We ran r2SCAN with semicore states on a Zn atom (bonded to 4 O at 1.92 to 2.10 Å) in amorphous In-Zn oxide (In:Zn = 1:2) (defect-free, quenched sample 5) (remark: such values missed their lab check; a learned potential made the glass) and found that its zinc-67 quadrupolar coupling C_Q is 16.0 MHz.
When a Zn atom (bonded to 3 O at 1.88 to 1.95 Å) in InGaZnO₄ (amorphous, quench rate = 3 K/ps) (melt-quench model no. 6, without defects) is calculated with LAK on r2SCAN geometries (remark: such values missed their lab check; a learned potential made the glass), the zinc-67 quadrupolar coupling C_Q is 54.6 MHz.
When a Zn atom (bonded to 4 O; 2.52 Å from the defect) at interstitial H (charge +1; as a hydroxyl; nearest metals Ga at 2.3 Å, Zn at 2.5 Å, In at 2.6 Å, Ga at 3.0 Å and In at 3.2 Å) in amorphous oxide with a metal composition of In:Ga:Zn = 2:3:1 is calculated with LAK on r2SCAN geometries (remark: such values missed their lab check; a learned potential made the glass), the zinc-67 quadrupolar coupling C_Q is 17.1 MHz.
We ran LAK on r2SCAN geometries on a Zn atom (bonded to 4 O at 1.95 to 2.04 Å) in amorphous oxide with a metal composition of In:Ga:Zn = 2:1:3 (melt-quench model no. 7, without defects) (remark: such values missed their lab check; a learned potential made the glass) and found that its zinc-67 quadrupolar coupling C_Q is -12.7 MHz.
We ran HSE06 on r2SCAN geometries on a Zn atom (bonded to 4 O; 3.31 Å from the defect) at interstitial H (charge -1; as H on metal; nearest metals Zn at 1.6 Å, Ga at 2.1 Å, Ga at 2.4 Å, Zn at 3.0 Å and Zn at 3.1 Å) in amorphous gallium-zinc oxide (1:1 Ga:Zn) (remark: such values missed their lab check; a learned potential made the glass; usually not the lowest form at this charge) and found that its zinc-67 quadrupolar coupling C_Q is -16.0 MHz.
When a Zn atom (bonded to 4 O; 3.12 Å from the defect) at an O vacancy with one H 3.0 Å away (charge -1; as H on metal; the missing O was bonded to 1 In and 2 Zn; the metals nearest to the vacant site are In at 1.5 Å, Zn at 1.7 Å, Zn at 2.6 Å, Ga at 3.1 Å and Zn at 3.1 Å) in amorphous In-Ga-Zn oxide (In:Ga:Zn = 1:1:4) is calculated with LAK on r2SCAN geometries (remark: such values missed their lab check; a learned potential made the glass; metals trap two of the electrons, and in HSE06 such forms are almost never as stable as charge +1), the zinc-67 quadrupolar coupling C_Q is 22.9 MHz.
When a Zn atom (neighbours O at 1.91, 2.01 and 2.13 Å; H at 1.63 Å; nearest metal Zn at 2.69 Å; 1.63 Å from the defect) at an O vacancy holding one H (charge -1; as H on metal; the missing O was bonded to 1 Ga and 2 Zn; nearest metals Ga at 1.5 Å, Zn at 1.5 Å, Zn at 1.9 Å, Zn at 3.1 Å and Zn at 3.2 Å) in amorphous gallium-zinc oxide (1:5 Ga:Zn) is calculated with HSE06 on r2SCAN geometries (remark: such values missed their lab check; a learned potential made the glass; it may ionize in a larger cell; metals trap two of the electrons, and in HSE06 such forms are almost never as stable as charge +1), the zinc-67 quadrupolar coupling C_Q is 25.9 MHz and the electric-field-gradient (EFG) asymmetry η is 0.55.
When a Zn atom (bonded to 5 O; 3.27 Å from the defect) at interstitial H (charge +1; as a hydroxyl; nearest metals Ga at 2.4 Å, Zn at 2.6 Å, Zn at 2.6 Å, Ga at 2.8 Å and Zn at 3.1 Å) in amorphous In-Ga-Zn oxide (In:Ga:Zn = 1:3:6) is calculated with HSE06 on r2SCAN geometries (remark: such values missed their lab check; a learned potential made the glass), the zinc-67 quadrupolar coupling C_Q is 11.3 MHz.
We ran DFT-r2SCAN on a Zn atom (bonded to 4 O; 3.69 Å from the defect) at an O vacancy holding one H (charge +1; as H on metal; the missing O was bonded to 4 Zn; nearest metals Zn at 1.9 Å, Zn at 2.0 Å, Zn at 2.0 Å, Zn at 2.6 Å and In at 3.0 Å) in amorphous In-Zn oxide (In:Zn = 1:5) (remark: such values missed their lab check; a learned potential made the glass) and found that its zinc-67 quadrupolar coupling C_Q is -37.9 MHz and its electric-field-gradient (EFG) asymmetry η is 0.89.
We ran LAK on r2SCAN geometries on a Zn atom (bonded to 4 O; to 5 O without the defect; 2.33 Å from the defect) at interstitial H (charge -1; as a hydroxyl; nearest metals Zn at 2.3 Å, In at 2.5 Å, In at 2.7 Å, In at 2.8 Å and In at 2.9 Å) in amorphous indium-zinc oxide (2:1 In:Zn) (remark: such values missed their lab check; a learned potential made the glass; it may ionize in a larger cell; metals trap two of the electrons, and in HSE06 such forms are almost never as stable as charge +1) and found that its zinc-67 quadrupolar coupling C_Q is 26.7 MHz.
We ran DFT-r2SCAN on a Zn atom (bonded to 4 O; 3.38 Å from the defect) at an O vacancy (charge 0; the missing O was bonded to 3 Ga and 1 Zn; nearest metals Ga at 1.6 Å, Ga at 1.7 Å, Ga at 2.1 Å, Zn at 2.4 Å and Ga at 3.1 Å) in amorphous Ga-Zn oxide (Ga:Zn = 1:2) (remark: such values missed their lab check; a learned potential made the glass; the sign means little, as η is near 1) and found that its zinc-67 quadrupolar coupling C_Q is 19.0 MHz and its electric-field-gradient (EFG) asymmetry η is 0.91.
When a Zn atom (bonded to 4 O; to 5 O without the defect; 2.50 Å from the defect) at an O vacancy (charge +2; the missing O was bonded to 2 In and 2 Zn; nearest metals Zn at 2.2 Å, In at 2.3 Å, In at 2.5 Å, Zn at 2.5 Å and In at 3.4 Å) in amorphous oxide with a metal composition of In:Ga:Zn = 10:1:1 is calculated with HSE06 on r2SCAN geometries (remark: such values missed their lab check; a learned potential made the glass), the zinc-67 quadrupolar coupling C_Q is 50.0 MHz.
We ran HSE06 on r2SCAN geometries on a Zn atom (bonded to 5 O; 3.97 Å from the defect) at interstitial H (charge +1; as a hydroxyl; nearest metals Zn at 2.3 Å, Zn at 2.3 Å, In at 2.5 Å, In at 2.6 Å and In at 2.7 Å) in amorphous In-Zn oxide (In:Zn = 5:1) (remark: such values missed their lab check; a learned potential made the glass) and found that its zinc-67 quadrupolar coupling C_Q is -21.4 MHz.
We ran LAK on r2SCAN geometries on a Zn atom (bonded to 4 O at 1.98 to 2.13 Å) in amorphous Ga-Zn oxide (Ga:Zn = 2:1) (defect-free, quenched sample 4) (remark: such values missed their lab check; a learned potential made the glass) and found that its zinc-67 quadrupolar coupling C_Q is -21.7 MHz.
We ran LAK on r2SCAN geometries on a Zn atom (bonded to 3 O; to 4 O without the defect; 1.78 Å from the defect) at an O vacancy (charge 0; the missing O was bonded to 1 In and 3 Zn; nearest metals Zn at 1.6 Å, Zn at 1.8 Å, Zn at 1.8 Å, In at 2.6 Å and Zn at 3.1 Å) in amorphous indium-zinc oxide (1:3 In:Zn) (remark: such values missed their lab check; a learned potential made the glass) and found that its zinc-67 quadrupolar coupling C_Q is 21.3 MHz.
We ran HSE06 on r2SCAN geometries on a Zn atom (bonded to 4 O; 3.58 Å from the defect) at an O vacancy (charge 0; the missing O was bonded to 3 In and 1 Ga; nearest metals In at 1.9 Å, In at 2.1 Å, In at 2.3 Å, Ga at 2.9 Å and Zn at 3.3 Å) in amorphous oxide with a metal composition of In:Ga:Zn = 3:1:2 (remark: such values missed their lab check; a learned potential made the glass) and found that its zinc-67 quadrupolar coupling C_Q is 13.4 MHz.
When a Zn atom (bonded to 4 O and 1 H; to 4 O without the defect; 1.74 Å from the defect) at an O vacancy holding one H (charge -1; as H on metal; the missing O was bonded to 1 In and 2 Zn; nearest metals Zn at 1.7 Å, Zn at 1.9 Å, In at 2.1 Å, Zn at 3.3 Å and Zn at 3.5 Å) in amorphous In-Zn oxide (In:Zn = 1:1) is calculated with HSE06 on r2SCAN geometries (remark: such values missed their lab check; a learned potential made the glass; it may ionize in a larger cell; metals trap two of the electrons, and in HSE06 such forms are almost never as stable as charge +1), the zinc-67 quadrupolar coupling C_Q is -23.8 MHz.
When a Zn atom (bonded to 5 O; 3.93 Å from the defect) at an O vacancy (charge 0; the missing O was bonded to 2 In and 2 Zn; nearest metals In at 1.6 Å, In at 1.8 Å, Zn at 2.3 Å, Zn at 2.5 Å and Zn at 3.2 Å) in amorphous oxide with a metal composition of In:Ga:Zn = 3:1:1 is calculated with LAK on r2SCAN geometries (remark: such values missed their lab check; a learned potential made the glass; includes a lasting rearrangement of the glass), the zinc-67 quadrupolar coupling C_Q is -16.2 MHz.
We ran LAK on r2SCAN geometries on a Zn atom (bonded to 4 O; 3.03 Å from the defect) at interstitial H (charge -1; as H on metal; nearest metals In at 1.8 Å, In at 1.9 Å, Zn at 3.0 Å, In at 3.2 Å and Ga at 3.2 Å) in amorphous oxide with a metal composition of In:Ga:Zn = 3:2:1 (remark: such values missed their lab check; a learned potential made the glass; usually not the lowest form at this charge; includes a lasting rearrangement of the glass) and found that its zinc-67 quadrupolar coupling C_Q is 6.4 MHz.
When a Zn atom (bonded to 4 O at 1.95 to 2.00 Å) in amorphous oxide with a metal composition of In:Ga:Zn = 2:1:2 (melt-quench model no. 7, without defects) is calculated with r2SCAN with semicore states (remark: such values missed their lab check; a learned potential made the glass; the sign means little, as η is near 1), the zinc-67 quadrupolar coupling C_Q is 13.1 MHz.
When a Zn atom (bonded to 4 O; to 5 O without the defect; 2.30 Å from the defect) at an O vacancy with one H 2.9 Å away (charge -1; as H on metal; the missing O was bonded to 2 In, 1 Ga and 1 Zn; the metals nearest to the vacant site are Ga at 1.6 Å, In at 1.9 Å, Zn at 2.3 Å, In at 2.3 Å and Zn at 3.0 Å) in amorphous oxide with a metal composition of In:Ga:Zn = 2:1:1 is calculated with LAK on r2SCAN geometries (remark: such values missed their lab check; a learned potential made the glass; it may ionize in a larger cell; metals trap two of the electrons, and in HSE06 such forms are almost never as stable as charge +1), the zinc-67 quadrupolar coupling C_Q is -14.3 MHz.